DFT results

1. ZrTiCu, film with its surfaces parallel to the (110) planes, about 9 Å thick, with Ag for the outermost Cu: DFT-PBEsol magnetic moment 0.24 μ_B/atom
2. NaTiS2, (11-20) film, about 10 Å thick, with Li for the outermost Na: DFT (r2SCAN) magnetic moment 0.19 μ_B/atom
3. Ir4Co8NiPt (space group C2): vdW-DF2 magnetic moment 0.73 μ_B/atom
4. (10-10)-oriented CrRu2 surface (space group P6_3/mmc), 10.7 Å film: DFT-PBEsol magnetic moment 0.16 μ_B/atom
5. (100)-oriented Mn2Fe5Al surface (space group I4/mmm), 9.7 Å film: hybrid DFT (HSE06) (remark: doubtful: the run may have ended in a false, metastable or unconverged electronic or spin state) magnetic moment 2.51 μ_B/atom
6. (010)-oriented HNiOCl surface (space group R3m), 6.5 Å film: DFT-PBEsol magnetic moment 0.50 μ_B/atom
7. CaFe2Si2 (space group Fmmm): DFT-PBEsol magnetic moment 0.27 μ_B/atom
8. ZrVSe4 (space group P21), (100) surface, 11.1 Å film: optB88-vdW magnetic moment 0.17 μ_B/atom
9. L12 PtNi3 (space group Pm-3m): DFT (r2SCAN) magnetic moment 0.71 μ_B/atom; vs measured: saturation moment per atom = 0.38 μB (Cu3Au type (L1_2), ordered, annealed, ordered; extrapolated to 0 K)
10. La2CrNiO6 (space group R-3): AM05 magnetic moment 0.40 μ_B/atom
11. Rh2CoAl, film with its surfaces parallel to the (11-20) planes, about 8 Å thick: DFT-PBEsol magnetic moment 0.38 μ_B/atom
12. westerveldite (FeAs): HSEsol (remark: not the ground state) magnetic moment 0.97 μ_B/atom
13. (100)-oriented EuFCl surface (space group P4/nmm), 6.0 Å film: hybrid DFT (HSE06) magnetic moment 2.33 μ_B/atom
14. CuNb2O6 (space group P-1): HLE16 (remark: not the ground state) magnetic moment 0.11 μ_B/atom
15. SrCoSeO6 (space group P312), (11-20) surface, 9.7 Å film: HISS magnetic moment 0.22 μ_B/atom
16. (311)-oriented L12 MnPt3 surface, 3.5 Å film: DFT-PBEsol magnetic moment 1.09 μ_B/atom